Simulation summary

## manganese vanadium oxide (MnV4O5) (C2/m, #12)
DFT-HSE06 results
band gap by HSE06: 2.59 eV